## MnCuTeO6 [C2, No. 5], element: Li
r2SCAN+U results
mean binding energy of lithium atoms occupying interstitial voids: 3.55 eV per atom
V_avg for Li intercalation: 3.55 V
volumetric strain ΔV/V0 due to filling with Li: 11.2 %
lithium atoms accommodated per host formula unit: 1
E_hull of the Li-filled phase (that phase excluded from the hull): 35 meV/atom

## Ba2YOsO6 [Fm-3m]
r2SCAN+rVV10 results
volumetric mass density: 7.43 g cm⁻³
energy relative to the most stable decomposition products: -104 meV/atom
cohesive energy (E_coh): 6.29 eV per atom